Calculated properties

HSE06 hybrid DFT gives Li2Nb4O11 (C2/c) a computed smallest direct band-gap energy Eg,dir of 4.37 eV.